Simulation summary

formula; space group; case; theory; remark; result
trimolybdenum silicide; Pm-3n, cubic; substitutional Sb on the Si site (Sb_{Si}); r2SCAN meta-GGA; not checked against measurements; dissolution energy of Sb with elemental bulk Sb and Si as reference states 1.96 eV
HZO; P-1, triclinic; substitutional Br on the O site (Br_{O}), ordered alloy, Wyckoff 2i, site environment 1 Hf + 2 Zr + 1 O, d_avg = 2.20 Å; DD-RSH-CAM; "a lower state may be missing; this method missed its lab check"; "(3+/+) CTL above the VBM 1.68 eV; (3+/+) CTL below the CBM 4.84 eV"
Y at the Σ13 (510)[001] symmetric tilt grain boundary in bcc Mo; -; 0.76 nm² per solute atom; r2SCAN meta-GGA; only its sign was checked against measurements; "free-surface minus interface segregation energy per solute atom (Rice-Wang, negative = embrittling), with the most stable site on either fracture surface -1.47 eV; segregation-induced change in ideal work of fracture per unit area, solute at its most stable site on either fracture surface -0.31 J/m^2"
bare monoclinic HfO2(-111); -; one impact of a neutral 25 eV O atom, incident along the normal, on a line that passes 0.80 Å from O 1.2 Å below the top and 1.59 Å from Hf 1.2 Å below the top, slab at 0 K, depths below the host's highest atom, negative above it; r²SCAN molecular dynamics; one trajectory, not a mean; "depth of the projectile at t = 19.4 fs 0.67 angstrom; depth of the projectile at t = 23.8 fs 1.16 angstrom; depth of the projectile at t = 40.4 fs 2.72 angstrom; depth of the projectile at t = 70.1 fs 1.60 angstrom; depth of the projectile at t = 105.3 fs 1.22 angstrom; depth of the projectile at t = 218.6 fs 1.66 angstrom"
hydroxylated α-cristobalite SiO2(101) (single silanols, 4.9 OH/nm²); -; "band of the bend of OH bonded to Si (mixed with the Si-O stretch of OH bonded to Si; motion of the slab's own bonds; 2 modes per cell) at the reacting site before the step O-H* + HfI4 → O-HfI3* + HI, 1.6 nm² surface cell"; rev-vdW-DF2; not checked against measurements; per-cell infrared absorption intensity for light polarized normal to the surface 21 km/mol
zinc-blende gallium(III) arsenide; F-43m, cubic; missing As atom paired with substitutional Zn on the Ga site (v_{As}–Zn_{Ga}), charge +1, spin 1/2, about Cs symmetry, nucleus: Ga with 4 As at 2.45 to 2.47 Å, 4.03 Å from the atom with the most spin, mean of 2 alike; HSE06 hybrid DFT; "this charge is never the stable one; the isotropic part lacks core polarization"; "⁶⁹Ga principal hyperfine coupling constant (smallest in magnitude) 53.0 MHz; ⁶⁹Ga A-tensor eigenvalue of intermediate magnitude 54.1 MHz; gallium-69 hyperfine parameter along the principal axis of strongest coupling 66.8 MHz"
a-InGaZnO4 at a low density of 4.75 g/cm³; -; "H atom (neighbours Ga at 1.56 Å (which has 3 O); nearest O at 2.77 and 2.97 Å) at an O vacancy holding one H (charge 0; as H on metal; the missing O was bonded to 1 Ga and 2 Zn; nearest metals Ga at 1.7 Å, Zn at 2.8 Å, Zn at 2.8 Å, In at 3.0 Å and In at 3.6 Å)"; r2SCAN meta-GGA; "not checked against measurements; a learned potential made the glass; this form is never the stable one in HSE06"; "¹H isotropic hyperfine parameter a 16.3 MHz; principal value of A(¹H) with the smallest magnitude 13.8 MHz; middle eigenvalue of the ¹H hyperfine matrix (ordered by magnitude) 14.2 MHz; largest-magnitude principal value of the ¹H hyperfine tensor 20.8 MHz"
clean (10-10)-oriented GaN surface; -; "F atom (in F3S; bonded to S; F-S 1.56 Å; one of 2 alike) of reacted SF6 (split into F3S (on N), F (on N) and 2 × F (on Ga)), coverage 1.01 × 10¹⁴ cm⁻²"; HSE06 ΔSCF on r²SCAN+rVV10 geometries; "not checked against measurements; other products may be lower; less sure, as electrons probably drifted into a level that the hole pulls down"; ΔBE(F 1s) vs. F bonded to S in SF6(g) -2.70 eV
O/Ru(0001) at θ = 1/4 ML, hcp hollow sites, (2×2); -; band of the Mo-O stretch of O bonded to Mo and two Ru (one mode per cell) at the reacting site after the step MoO2Cl2 → MoO2Cl* + Cl*, 1.0 nm² surface cell; DFT (PBEsol); "not checked against measurements; the product may have lower forms"; per-cell infrared absorption intensity for light polarized normal to the surface 2.1 km/mol
bixbyite indium(III) oxide; -; substitutional Na on the In site (Na_{In}), In site surrounded by 6 O atoms averaging 2.18 Å away, m_tot(q = -1) = 1 μB, m_tot(q = -2) = 0 μB; DD-r²SCAN; "one charge is never the lowest (negative U); such values missed their lab check"; "reorganisation energy λ for q = -1, starting at the q = -2 equilibrium geometry 1.00 eV; S (q = -1, from the q = -2 geometry) 33; energy of the effective phonon mode at charge -1, 1D configuration coordinate for the -1/-2 transition 26 meV; reorganisation energy λ for q = -2, starting at the q = -1 equilibrium geometry 1.29 eV; S (q = -2, from the q = -1 geometry) 37; energy of the effective phonon mode at charge -2, 1D configuration coordinate for the -1/-2 transition 32 meV"
Si3N4 capped with SiO2; -; "O atom (bonded to 2 Si at 1.63 to 1.70 Å with an angle of 132°; 1.6 Å from the defect's centre; 0.7 Å into the amorphous Si3N4 from the interface) at a regular Si atom (as a self-trapping site) (charge -2; 1.0 Å into the amorphous Si3N4 from the interface) in a stack"; HSE06 ΔSCF; "atoms' shifts narrowly missed their lab check; one small model of the interface; a lower structure may be missing"; O 1s core-level shift (CLS) referenced to the same atom in the defect-free cell -1.89 eV
iridium; Fm-3m, cubic; foreign Ru atom on the (111) crystal face, unreconstructed vicinal (332), close-packed B-type steps (triangular microfacet), terrace width 12.5 Å, one Ru per 8.1 Å of step length, Ru adatom at an hcp terrace site; r²SCAN+rVV10 on rescaled PBEsol geometries; "relaxed with another moment than this method's; a lower electronic state may be missing"; magnetic moment on the Ru atom 1.7 μB
cubic Y2O3; Ia-3; Zn on Y's site, charge -2, spin 1/2, on the Y site with 6 O at a mean 2.28 Å, about C1 symmetry, nucleus: O with 4 Y at 2.22 to 2.29 Å, 3.67 Å from the atom with the most spin; HSE06 hybrid DFT; this charge is never the stable one; "smallest-magnitude principal value of the ¹⁷O hyperfine tensor -12.8 MHz; principal component of A(¹⁷O) with the second-largest magnitude -13.2 MHz; oxygen-17 hyperfine interaction tensor eigenvalue farthest from zero -24.4 MHz; core spin-polarisation contribution to A_iso(¹⁷O) 2.60 MHz"
a-InGaZnO (In:Ga:Zn = 3:2:1); -; O atom (neighbours In at 2.11 Å (which has 5 O), In at 2.15 Å (6 O), In at 2.22 Å (6 O), In at 2.40 Å (6 O)), quenched structure 7, no defects, broadening of 1 eV, energy axis shifted so the ZnO peak matches experiment; r²SCAN with half a core hole; "such values missed their lab check; a learned potential made the glass"; "O K-edge absorption threshold (taken at a cross-section of 0.25 Mb) 531.19 eV; O K-edge XAS intensity-weighted average energy (IWAE, 528–548 eV) 538.43 eV; E_peak (O K-edge XAS, peak 1 of 3) 533.3 eV; energy position of oxygen K-edge XANES peak 2 of 3 537.2 eV; O K-edge absorption peak energy (3rd of 3 peaks) 539.3 eV"
bare wurtzite ZnO(10-10) surface; -; "surface O atom (bonded to H and 3 Zn; level with the adsorbate-free surface's top heavy atom) beside reacted acetic acid (split into C2H3O2 (on Zn) and H (on O)), coverage 0.75 × 10¹⁴ cm⁻²"; PBEsol ΔSCF on r²SCAN+rVV10 geometries; other products may be lower; "EB(O 1s) (adsorbate-free surface E_vac = 0, calibrated to one experimental line) 537.61 eV; O 1s BE shift from the substrate signal 1.99 eV"
diamond-cubic germanium; -; S on a lattice site paired with S on a lattice site (S_{Ge}–S_{Ge}), at the measured lattice, charge +2, atom: Ge with 1 S at 2.39 Å and 3 Ge at 2.43 to 2.47 Å, 2.4 Å from the defect; PBEsol ΔSCF on r²SCAN geometries; "such values missed their lab check; one k-point can split like atoms by about 0.3 eV; less sure, as charge may have moved towards the hole"; Ge 2p core-level shift relative to the perfect crystal 0.80 eV
bare β-Ga2O3(010); -; "surface Ga atom (bonded to 5 O; 1.6 Å below the adsorbate-free surface's top heavy atom) beside reacted SiH(NMe2)3 (split into C4H12N2Si (on Ga and O), H (on Ga) and C2H6N (on Ga)), coverage 0.73 per nm²"; HSE06 ΔSCF on r²SCAN+rVV10 geometries; "its lab check passed, but had no case like this; the surface is metastable, as it has a lower form; other products may be lower"; Ga 2p3/2 BE shift from the substrate signal 0.00 eV
initially bare cubic TaN(100), then modified (N replaced by 3 Cl: 5.2 per nm²); -; recoil ejection of Cl from the surface, T = 0 K, cell area A = 0.77 nm², outward recoil ⊥ surface, outermost Cl bound to 4 substrate Ta atoms; r²SCAN molecular dynamics; not checked against measurements; outward kinetic energy of escaped chlorine (estimated, 6.991 eV recoil) 2.13 eV
a rearranged form of bare β-Si3N4(0001), after adsorbing 18.7 H per nm²; -; 1.50 nm² cell; RPBE//r²SCAN+rVV10; a rebuilt layer, which a real surface needn't reach; ΔE_vac vs. the unmodified surface (referenced to the potential deep in the slab) -1.18 eV
alpha-quartz germania; P3_121, trigonal; missing O atom paired with substitutional Cl on the O site (v_{O}–Cl_{O}), at the global minimum of its migration energy profile; r2SCAN meta-GGA; "the pair may not be bound; a rival form or path lies close; depends on the cell's size; not checked against measurements"; "relaxation volume at charge +3, Fermi level at the top of the valence band -3.5 Å^3; ΔV_rel (q = +3, EF = EC) 16.5 Å^3"
ruthenium(IV) oxide; P4_2/mnm, tetragonal; carbon trapped by the ruthenium vacancy, C uptake from CH4 with H2 evolution, at a site bordered by 3 O, counting the cost of creating the vacancy by moving one Ru to its elemental phase; PBEsol on rescaled r²SCAN geometries; "not checked against measurements; run without spin, though r2SCAN would give the crystal moments"; "solution energy without ZPE correction 3.30 eV; E_sol incl. r2SCAN ZPE 2.83 eV"
gaseous W(OH); -; name: hydroxotungsten; r²SCAN-D4//ωB97X-D3(BJ); "not checked against measurements; a ground state's spin is unsure; this method's vertical and adiabatic electronic energies are in an impossible order, so at least one is poor"; adiabatic electron affinity 1.01 eV
RhCl(CO)2* → RhCl(CO)* + CO* on Rh(211) precovered with 3.7 Si atoms/nm²; -; supercell area of 1.07 nm²; RPBE//rev-vdW-DF2; the top lies below the separated reactants or products; transition-state level on the energy profile, with the gas-phase reactant as zero -2.86 eV
wurtzite Ga0.67Sc0.33N(0001) film sandwiched between two Ta(110) electrodes under short-circuit boundary conditions; -; 8-cation-plane film, ordering with zigzag chains of the rarer cation, bcc Ta electrodes strained to the film lattice, single-domain polarization; r²SCAN+rVV10; "not checked against measurements; the electrode is strained by up to 6.4%; an interface reacted"; "normal component of the zero-field polarization for the geometry of the film's central layers, measured from the centrosymmetric layered hexagonal structure 115.9 μC cm⁻²; out-of-plane strain ε33 at the film's midplane (reference: bulk at the same in-plane lattice) 0.1 %"
W(110)-(2×1)-O (θ = 1/2, 3-fold hollow sites); -; "surface O atom (bonded to 3 W, and to Mo of the adsorbate; 0.1 Å above the adsorbate-free surface's top heavy atom) beside the adsorbed product of the step MoO2Cl2 → MoO2Cl* + Cl*, coverage 0.88 × 10¹⁴ cm⁻²"; r²SCAN ΔSCF on r²SCAN+rVV10 geometries; "its lab check passed, but had no case like this; the product may have lower forms"; O 1s core-level binding energy (CLBE, Fermi-level reference, aligned to one measured peak) 531.00 eV
polar Pca2₁ Hf0.5Zr0.5O2 with cation-site fractions of 3.12% Ge and 3.12% Ce; -; fully relaxed, one Hf15Zr15GeCeO64 SQS, lowest unconstrained polarization switching pathway found for 32 f.u.; r²SCAN+rVV10; -; "transition-state cell volume normalized per cation site 33.79 Å^3; calculated band gap (at the transition state) 2.52 eV"
amorphous indium silicon zinc oxide (In:Si:Zn = 3:1:2 in atomic ratio) with interstitial hydrogen; -; mean for O sites in Si1Zn2 coordination; r2SCAN meta-GGA; "a learned potential made the glass; not checked against measurements"; energy relative to the average O site, charge +1 0.10 eV
Be/Ti co-substituted AlN in the layered hexagonal phase, kept flat, with cation-site fractions of 12.5% and 12.5%, respectively; -; relaxed lattice parameters and positions (zero stress), one Al36Be6Ti6N48 SQS, no configurational averaging; HSE06 on r²SCAN+rVV10 geometries; this method missed its lab check; calculated band gap (counting any defect levels) 2.08 eV
amorphous In-Ga oxide (In:Ga = 1:2); -; "H atom (neighbours Ga at 1.54 Å (which has 4 O); nearest O at 2.34 and 2.38 Å) at an O vacancy holding one H (charge -1; as H on metal; the missing O was bonded to 1 In and 2 Ga; nearest metals Ga at 1.5 Å, In at 1.6 Å, Ga at 2.3 Å, Ga at 3.3 Å and In at 3.4 Å)"; HSE06 on r²SCAN geometries; "such values missed their lab check, which had only other elements; a learned potential made the glass; metals trap two of the electrons, and in HSE06 such forms are almost never as stable as charge +1"; "nuclear quadrupole coupling constant C_Q of ²H 0.074 MHz; electric-field-gradient (EFG) asymmetry η 0.08"
cassiterite (stannic oxide); -; substitutional Co on the Sn site (Co_{Sn}), charge -1, spin 2, about D2h symmetry, nucleus: Sn with 6 O at 2.05 to 2.09 Å, 3.68 Å from the atom with the most spin, mean of 4 alike; r²SCAN on HSE06 geometries; -; N↑ − N↓ in the atom's Voronoi cell 0.003 electrons
gallium aluminum arsenide Ga7AlAs8; F-43m, cubic; substitutional Co on the Ga site (Co_{Ga}), atomically ordered alloy, substitution at the 4a Wyckoff site, 4 neighbouring As atoms, average site–As distance 2.46 Å, atoms exchanged with the pure elements; r²SCAN with HSE06 band edges; not checked against measurements; "defect formation energy E^f for a mid-gap Fermi level 1.29 eV; energetically most favorable charge state, Fermi level halfway between VBM and CBM -1 e"
one Nb adatom on free-standing monolayer h-BN carrying a single Stone-Wales defect; -; as adsorbed, incident from above, supercell with 72 atoms in the sheet; r²SCAN+rVV10; the atom heals the defect; "energy of the highest occupied state referenced to the atom-side vacuum level -3.58 eV; bottom empty electronic level, measured from the vacuum level on the side where the atom sits -2.70 eV"